Computed values

DFT-HSE06 predicts that Si on Hf's site next to interstitial Cu in monoclinic HfO2 (P21/c) (remark: shallow levels aren't counted) has a maximum stable charge of 3 e and a most negative stable charge state of -1 e.
DFT-r2SCAN gives a (100) slab of BaGa₂B₂O₇ (Cmcm, #63) (top layer half a plane of BaO, then B) an energy of occupied surface states above the valence band maximum of 0.81 eV and a direction-averaged surface stress (tensile positive) of 0.5 N/m.
DFT-r2SCAN gives a (101) slab of YB (Pnma, #62) (top layer 2 Y, then Y) a direction-averaged surface stress (tensile positive) of 2.0 N/m.
r2SCAN with HSE06 band edges predicts that interstitial H in Lu2WO6 (P212121) (in the growth that favours it most) has a formation energy with the Fermi level at midgap of 0.01 eV.
r2SCAN with HSE06 band edges predicts that a silicon monovacancy in 6H-SiC (Wyckoff position 2b at (1/3, 2/3, 0.17)) has a number of unpaired electrons per defect of charge +2 of 0.00, a number of unpaired electrons per defect of charge +1 of 1, a number of unpaired electrons per defect of charge -1 of 3 and a number of unpaired electrons per defect of charge -2 of 2.
DFT-HSE06 predicts that a fluorine atom occupying a sulfur lattice site in chalcopyrite AgAlS₂ (I4̄2d, #122) has a (+/-) defect level above the top of the valence band of 2.36 eV and a (+/-) defect level below the bottom of the conduction band of 0.79 eV.
r2SCAN+rVV10 predicts that the (10-11) surface of HgIn4As4Se (R3m) (ending in half a plane of In over Se and, on the other side, ending in half a plane of In over As and Hg) has an averaged surface energy E_surf of 0.78 J/m^2 and an average of the principal surface stresses (mean of both faces, tension positive) of 0.8 N/m.
r2SCAN with HSE06 band edges gives a chlorine atom occupying a selenium lattice site in ScSe₂ (C2/m, #12) (4i, frac. coords. 0.19 0 0.72, growth conditions minimizing the defect's E_form) an E_f(q = +1, E_F = E_VBM) of 0.40 eV and an E_f(q = 0, E_F = E_VBM) of 1.27 eV.
r2SCAN+rVV10 with HSE06 band edges gives an oxygen-on-chlorine antisite defect in tetragonal BiOCl a full width at half maximum of the emission band at 300 K for electron capture at charge 0 of 0.67 eV.
r2SCAN with HSE06 band edges predicts that a zinc-on-sulfur antisite defect in ZnBe₂S₃ (Fdd2, #43) (16b position, fractional coordinates 0.02, 0.08, 0.62) has a full width at half maximum of the emission band at 300 K for electron capture at charge +2 of 0.48 eV.
r2SCAN with HSE06 band edges gives O vacancy in Sr2Al6O11 (Pnnm) (site 8h at 0.15 0.95 0.16) (remark: further charges may be stable) a (2+/+) defect level above the top of the valence band of 3.15 eV, a (2+/+) defect level below the bottom of the conduction band of 2.79 eV, a (+/0) defect level above the top of the valence band of 3.71 eV and a (+/0) defect level below the bottom of the conduction band of 2.23 eV.
r2SCAN+U predicts that a (213̄4) slab of CaVO₂ (R3̄m, #166) (top layer CaVO₂, then CaVO₂, from the bulk band edges) has an E_vac − E_CBM of -0.05 eV.
DFT-HSE06 predicts that a defect pair of a zinc atom occupying a copper lattice site and hydrogen at an interstitial site in Cu₂O (Pn3̄m, #224) has an E_b (positive means attraction) for Fermi level at the valence band maximum of -0.33 eV, an E_b (positive means attraction) for Fermi level in the middle of the gap of 0.70 eV and an E_b (positive means attraction) for neutral defects of 1.06 eV.
DFT-r2SCAN predicts that a (110) slab of CaPd₃O₄ (Pm3̄n, #223) (top layer CaO₂, then Pd) has an electron work function of 4.41 eV.
DFT-r2SCAN gives a (111̄) slab of Sr₂(O₂)F₂ (C2/m, #12) (top layer F, then O) a surface energy σ of 0.49 J/m^2.
DFT-HSE06 predicts that an oxygen monovacancy in Sr₂LaGaO₅ (Fmmm, #69) (on the 8e position, fractional coordinates 0.25, 0.25, 0) (remark: further charges may be stable) has a (2+/+) defect level above the top of the valence band of 3.50 eV, a (2+/+) defect level below the bottom of the conduction band of 1.49 eV, a (+/0) defect level above the top of the valence band of 4.35 eV and a (+/0) defect level below the bottom of the conduction band of 0.64 eV.
DFT-r2SCAN predicts that the (100) surface of BaSc4Si5O17 (P21/m) (ending in 2 O over Sc2O7, from the bulk band edges) has an E_vac − E_VBM of 7.31 eV.
r2SCAN+rVV10 predicts that Nb₂WS₆ (C2/m, #12) has a mean atomic volume of 19.4 Å³/atom.
r2SCAN with HSE06 band edges gives a chromium atom occupying a palladium lattice site in BaPd(PO₄)₂ (C2/m, #12) (remark: further charges may be stable) a full width at half maximum of the emission band at 300 K for electron capture at charge +1 of 0.47 eV.
DFT-r2SCAN gives a chemically disordered alloy of Rh₀.₂₅In₀.₇₅N (P6₃mc, #186) a mixing energy of 182.5 meV atom⁻¹, an alloy interaction parameter of 1.947 eV per shared site, a total spin moment per atom of 0.01 μB per atom, a mass density of 7.08 g/cm³ and a relative volume of mixing ΔV_mix/V_Vegard of 0.9 %.
DFT-r2SCAN gives a chemically disordered alloy of Mo₀.₅Fe₀.₅ (Im3̄m, #229) a mean nearest-neighbour Fe–Fe distance of 2.57 Å, a mean separation between nearest-neighbor iron and molybdenum atoms of 2.63 Å and a mean nearest-neighbour Mo–Mo distance of 2.64 Å.
r2SCAN+rVV10 with HSE06 band edges gives Cl on Se's site in GaSe (P-6m2) (site 2g at 0 0 0.35) a zero-phonon transition energy for hole capture by the q = 0 defect of 1.12 eV, a reorganization energy for hole capture by the q = 0 defect of 0.66 eV, an average phonon energy ⟨ħω⟩ for hole trapping at a defect of charge 0 of 15 meV, a S (Huang–Rhys, lower bound) for h⁺ capture at q = 0 of 44.8, a classical hole capture barrier from the configuration coordinate diagram (initial charge 0) of 0.08 eV and a luminescence peak if a centre of charge 0 captures a hole radiatively of 0.46 eV.
r2SCAN with HSE06 band edges gives a fluorine atom occupying an oxygen lattice site in Ca₂Al₂O₅ (Ima2, #46) (growth environment most conducive to this defect, lattice site 8c (0.01, 0.75, 0.24)) a formation energy with the Fermi level at midgap of -0.13 eV.
r2SCAN with HSE06 band edges gives an oxygen monovacancy in stibiocolumbite (NbSbO₄) (at (0.08, 0.7, 0.44) on Wyckoff site 4a, growth optimized to form this defect) (remark: further charges may be stable) an E_f(q = +2, E_F = E_VBM) of -3.09 eV and an E_f(q = 0, E_F = E_VBM) of 2.81 eV.
DD-RSH-CAM gives an oxygen monovacancy in Ba₂HfO₄ (I4/mmm, #139) (on the 4e position, fractional coordinates 0, 0, 0.16) (remark: further charges may be stable) a (2+/+) defect level above the top of the valence band of 3.62 eV, a (2+/+) defect level below the bottom of the conduction band of 2.47 eV, a (+/0) defect level above the top of the valence band of 4.92 eV and a (+/0) defect level below the bottom of the conduction band of 1.17 eV.
DFT-HSE06 gives the (010) surface of C10H18MnN2O8 (P21/c) (ending in 2 H (out of 3 H) over CH (out of CH2O), H, HN, CH, HO (out of CH2O), CO, H (out of 3 H) and CO2, from the bulk band edges) an E_vac − E_VBM of 4.89 eV.
r2SCAN with HSE06 band edges gives hydrogen at an interstitial site in monoclinic ZnAs₂ (at the allowed chemical potentials that minimize its formation energy) a formation energy with the Fermi level at midgap of 1.69 eV.
r2SCAN+U gives SrV3O7 (Pnma) an E above hull of 10 meV atom⁻¹ and a mass density of 3.88 g/cm³.
r2SCAN+rVV10 predicts that a (100) slab of YTe₂ (P4/nmm, #129) (top layer YTe₂, then YTe₂) has a surface energy σ of 0.57 J/m^2.
DFT-r2SCAN gives a (0001) slab of NiFe₅O₈ (R3̄m, #166) (top layer half a plane of Ni, then Fe) a direction-averaged surface stress (tensile positive) of -2.4 N/m.
DFT-HSE06 gives Mg on Sr's site in SrMg3TiN4 (I41/a) a (+/0) defect level above the top of the valence band of 0.15 eV, a (+/0) defect level below the bottom of the conduction band of 3.45 eV, a (0/-) defect level above the top of the valence band of 3.34 eV, a (0/-) defect level below the bottom of the conduction band of 0.26 eV, a (-/2-) defect level above the top of the valence band of 3.54 eV and a (-/2-) defect level below the bottom of the conduction band of 0.06 eV.
DFT-HSE06 predicts that CuTa2F12 (P-1) has a calculated E_g (1L) of 4.99 eV.